{"formula": "Cu3ZnGe", "sg": "P-1", "xc": "DFT-r2SCAN", "Re(ε) at 633 nm": -17, "ε″(633 nm)": 21}
{"formula": "LaIrBr", "sg": "P-3m1", "xc": "r2SCAN+rVV10", "Re(ε) at 633 nm": 7.1, "ε″(633 nm)": 8.5}
{"formula": "Pt9In2Al", "sg": "P4/mmm", "xc": "DFT-r2SCAN", "Re(ε) at 633 nm": 6.0, "ε″(633 nm)": 39}
{"formula": "Cu2GaAl2", "sg": "Pmmn", "xc": "DFT-r2SCAN", "Re(ε) at 633 nm": 5.1, "ε″(633 nm)": 32}
{"formula": "Y2PdAu", "sg": "P4/mmm", "xc": "DFT-r2SCAN", "Re(ε) at 633 nm": -3.1, "ε″(633 nm)": 6.5}
{"formula": "La2YPt2", "sg": "P4/mbm", "xc": "DFT-r2SCAN", "Re(ε) at 633 nm": -6.7, "ε″(633 nm)": 14}
{"formula": "CaCo2Ga5", "sg": "Immm", "xc": "DFT-r2SCAN", "Re(ε) at 633 nm": -1.3, "ε″(633 nm)": 15}
{"formula": "Y5ZnAl4", "sg": "P4/mmm", "xc": "DFT-r2SCAN", "Re(ε) at 633 nm": -1.2, "ε″(633 nm)": 32}
{"formula": "Pd9ZnSb2", "sg": "P4/mmm", "xc": "DFT-r2SCAN", "Re(ε) at 633 nm": -5.2, "ε″(633 nm)": 33}
{"formula": "Sr2Pd4AsP3", "sg": "P-4m2", "xc": "DFT-r2SCAN", "Re(ε) at 633 nm": -7.5, "ε″(633 nm)": 8.8}
{"formula": "VW4Al", "sg": "C2/m", "xc": "DFT-r2SCAN", "Re(ε) at 633 nm": 8.8, "ε″(633 nm)": 29}
{"formula": "CsCePdS3", "sg": "P21/m", "xc": "r2SCAN+rVV10", "Re(ε) at 633 nm": 6.0, "ε″(633 nm)": 3.3}